Computed values

Compound, Space group, Method, Cell volume per atom [Å³/atom]
MnSi3P5, P1, r2SCAN meta-GGA, 15.8